{"formula": "EuPdGa2", "sg": "Cmcm", "xc": "DFT-r2SCAN", "formation energy [eV per atom]": -0.71}